Calculated properties

compound; symmetry; case; method; remark; result
Ca2Pt3AgGe4; P-4m2; neutral Pt-on-Ge antisite (site 1 of 3), 30-atom cell, from the pure elements; HSE06 hybrid DFT; doubtful: it includes the strain energy of another functional's geometry; formation energy E_f 0.4 eV
Ca₃Ir₂Ga; No. 167; point defect Ge_Ga, site fraction 1/4; r2SCAN meta-GGA; -; density of states within about 0.4 eV of the Fermi energy 0.502 states/eV per atom
CoPtNi₂; No. 139; point defect Cu_Co, site fraction 1/8; optB88-vdW; -; "density of states within about 0.4 eV of the Fermi energy 1.365 states/eV per atom; spin polarisation near the Fermi level -53.82 %; total spin magnetic moment of the cell 24.84 μB; largest atomic spin magnetic moment 1.801 μB"
Ti₅TaIr₂; No. 115; point defect Ni_Ir, site fraction 1/8; HSE06 hybrid DFT; -; density of states within about 0.4 eV of the Fermi energy 0.779 states/eV per atom
Rb₂CuAuCl₆; No. 139; -; r2SCAN meta-GGA; -; hole effective mass mh* harmonically averaged over directions 0.293 m₀
PdNi₂Sn₄; No. 12; (001)-oriented surface, thickness t = 10.1 Å; HSE06 hybrid DFT; -; calculated band gap Eg 0.0 eV
RuPdP; No. 216; (110)-oriented surface, thickness t = 3.9 Å; DFT (PBEsol); -; density of states within about 0.2 eV of the Fermi energy 1.152 states/eV per atom
moncheite (PtTe₂); -; point defect Ni_Pt, site fraction 1/9; MVS; -; density of states within about 0.4 eV of the Fermi energy 0.323 states/eV per atom
KTlHgSnTe₄; No. 23; -; SCAN; -; electron effective mass m* 0.24 m₀
ordered Mg₀.₅Zn₀.₅Se; No. 26; point defect Cl_Se (site 2 of 2), site fraction 1/16; PET-OMat-S (machine-learned potential); -; substitution energy E_sub 0.1 eV
TaPd₉Ga₂; No. 123; neutral point defect Pd_Ta, 48-atom cell, chemical potentials of the pure elements; rev-vdW-DF2; doubtful: it includes the strain energy of another functional's geometry; formation energy E_f 2.6 eV
Ru₂IrCo; No. 187; -; DFT (PBEsol); -; "lattice parameter along the a axis 2.669 Å; lattice constant c 16.66 Å"